Simulation summary

Compound  Symmetry  System  Theory  Remark  Result
Ti2AlC  P63/mmc, no. 194  Li interstitial  optB86b-vdW on r²SCAN geometries  not checked against measurements; a structure wasn't relaxed in its final electronic state  dissolution energy of Li, referenced to bulk Li 1.09 eV
B- and P-doped silica glass with B:P:Si = 3:2:14 (simulated as Si28B6P4O75)  -  one HF molecule, at one cell's bottleneck, in a ring of 7 Si, 1 B, 3 P and 11 O atoms, centred 2.33 Å from the nearest atom of the undisturbed glass, closest contact H to O 1.65 Å, at the transition state  r²SCAN+rVV10  the glass is a bond-switching model; for the intact gas, which may also react with the glass  atoms-in-molecules (AIM) net molecular charge -0.04 e; internuclear distance of the molecule's bond 0.960 Å; max. atomic displ. (host atoms) 0.26 Å; glass-network distortion energy ΔE_dist 0.21 eV
As vacancy near the As-terminated GaAs(001)/Al2O3 interface  -  3.6 Å into the GaAs from interface 1, the upper As-terminated (001) face of GaAs against Al2O3, at a site bonded to 4 Ga  r²SCAN  one site in one model; one charge is only metastable; the defect moves or rebonds away from this site; not converged with the cell's size; the same calculation in HSE06 missed its lab check  E_t − E_v (-1/-2), GaAs 0.90 eV
reaction CH3OH* → CH3O* + H* on Ru(10-15) precovered with 1.2 DMPD per nm²  -  1.69 nm² cell, dmpd: 2,4-dimethylpentadienyl  r²SCAN+rVV10//rev-vdW-DF2  the same calculation in rev-vdW-DF2 missed its lab check on clean surfaces' barriers; any barrier to entering the layer is left out  transition-state energy referenced to the vapor-phase reactant -0.64 eV
oxygen vacancy (V_O) in amorphous indium zinc oxide with In:Zn = 1:2  -  156-atom model no. 5  HSE  a learned potential made the glass; not checked against measurements; the RPA puts such levels lower in energy  E_CBM − ε(+2/0), each charge state in its own ground-state site -0.40 eV
In-Zn-O in the amorphous phase (In:Zn at. ratio 1:3)  -  O atom (bonded to 1 In and 3 Zn at 1.92 to 2.20 Å), defect-free, melt-quenched sample 6  r²SCAN with semicore states  such values missed their lab check; a learned potential made the glass  ¹⁷O C_Q 2.87 MHz
amorphous InGaZnO4 quenched at 270 K/ps  -  O atom (bonded to 2 In and 2 Zn; 3.51 Å from the defect) at an O vacancy with one H 3.0 Å away (charge -1; as H on metal; the missing O was bonded to 1 In, 1 Ga and 1 Zn; the metals nearest to the vacant site are Zn at 1.6 Å, In at 2.0 Å, Ga at 2.5 Å, Zn at 3.1 Å and Zn at 3.5 Å)  r²SCAN  not checked against measurements; a learned potential made the glass; it may ionize in a larger cell; metals trap two of the electrons, and in HSE06 such forms are almost never as stable as charge +1; includes a lasting rearrangement of the glass; without the cell's charged background, about 0.2 eV higher per unit of positive charge; with the core hole its sign may differ  initial-state O 1s core-level binding energy shift relative to the O average in the defect-free film -0.19 eV; O 1s BE shift (initial state only, same atom, defective minus pristine) -0.25 eV
silicon carbide  P63mc, no. 186  wurtzite phase, under uniaxial tensile stress in the [10-10] direction  RPBE  not checked against measurements  nominal tensile strain at the stress maximum 17.5 %
tantalum disilicide  P6222, no. 180  S at a vacancy trap on the Ta sublattice  RPBE on rescaled r²SCAN geometries  not checked against measurements  log10 of the vacancy-to-host-atom ratio at which half of the sulfur is trapped at 100 °C -50.8; log10 of the vacancy-to-host-atom ratio at which half of the sulfur is trapped at 400 °C -28.4; log10 of the vacancy-to-host-atom ratio at which half of the sulfur is trapped at 800 °C -18.0
bare β-Ga2O3(010)  -  ordered monolayer of the carboxylic acid C9H18O2 (R-COOH → RCOO* + H*, R = octyl, H* on a surface anion), 4.37 molecules per nm², 3 per cell  rev-vdW-DF2  -  number of gauche defects in the chains 0 per cell; mean number of adsorbate–substrate bonds 2 per molecule; average distance from the adsorbate's O to the surface Ga atoms it is bonded to 2.06 Å
diamond cubic silicon  -  substitutional S impurity, charge +1, spin 1/2, about Td symmetry, nucleus: Si with 4 Si at 2.36 Å, 6.59 Å from the atom with the most spin, mean of 12 alike  r²SCAN on HSE06 geometries  the isotropic part lacks core polarization  Si-29 contact hyperfine constant -3.19 MHz; anisotropic HF interaction constant b for ²⁹Si (defined by A∥ = a + 2b) 0.01 MHz
hydroxylated α-cristobalite SiO2(101) (single silanols, 4.9 OH/nm²)  -  reaction O-GaEt2* + H2 → O-GaHEt* + C2H6 (co-reactant's ligand exchange; following O-H* + GaEt3 → O-GaEt2* + C2H6; the grafted Ga is bonded to one O and one OH of the surface), 1.63 nm² supercell  transition-state theory on rev-vdW-DF2//r²SCAN+rVV10  r2SCAN+rVV10 missed its lab check on barriers  log10 of the number of barrier crossings per second per free site from the gas at 1 Torr and 100 °C -19.7; log10 of the number of barrier crossings per second per free site from the gas at 1 Torr and 200 °C -14.6; log10 of the number of barrier crossings per second per free site from the gas at 1 Torr and 300 °C -11.3; log10 of the number of barrier crossings per second per free site from the gas at 1 Torr and 400 °C -8.9
polar orthorhombic (Pca21) Hf0.5Zr0.5O2 with Sc on 12.5% of the cation sites and W on 6.25% of the cation sites  -  stress-free, one quasi-random Hf13Zr13Sc4W2O64 cell, uniform polarization reversal with oxygen crossing the cation planes, through Pbcm  GGA-PBEsol  the same calculation in r2SCAN+rVV10 missed its lab check; real films switch at far lower fields  intrinsic switching field from the maximum slope of the energy path, forward 17.2 MV/cm; intrinsic coercive field for backward switching, from the steepest slope of the energy path 16.8 MV/cm
niobium mononitride  P-6m2, no. 187  vacancy-mediated Be diffusion, replacing niobium, with a niobium-site vacancy as its partner  PBEsol on r²SCAN geometries  not checked against measurements; activation energies built on it missed their lab check  in-plane migration barrier, (001) plane 2.77 eV; upper limit on the migration energy for diffusion in all three dimensions 2.95 eV; highest saddle-point energy for solute jumps, relative to the most stable solute–vacancy pair 0.74 eV
dimolybdenum carbide  Pbcn, no. 60  S hopping between interstitial positions, kick-out configuration with S in place of C at the energy minimum, transport along the fastest axis [001]  r²SCAN+rVV10 + harmonic transition-state theory on rescaled r²SCAN geometries and vibrations  not checked against measurements; the lowest interstitial has a host atom off its site, which may take a high barrier to reach; in the undisturbed crystal it would dissolve less, bind to vacancies more strongly and perhaps move faster; one saddle of the network is mostly a move of host atoms, with an assumed prefactor; most of the impurity would be trapped at vacancies, so a measured diffusivity would be lower; reaching this path from the most stable site may cost more  log10 of the diffusion coefficient in m²/s at 100 °C -22.4; log10 of the diffusion coefficient in m²/s at 400 °C -15.4; log10 of the diffusion coefficient in m²/s at 800 °C -12.2; Arrhenius activation energy E_a of diffusion at 400 °C 1.15 eV; log10 of the diffusion pre-exponential factor D_0 (m²/s) at 400 °C -6.9
molybdenum disilicide  I4/mmm, no. 139  S at a vacancy trap on the Si sublattice, 5 Mo and 9 Si around S, counting Si vacancy formation relative to pure Si, S supplied by H2S with loss of H2  r²SCAN+rVV10 on rescaled r²SCAN geometries  not checked against measurements; vacancy energies converge slowly with the cell's size in this crystal  solution energy without ZPE correction 1.65 eV; zero-point-corrected dissolution energy (zero-point term from r²SCAN) 1.57 eV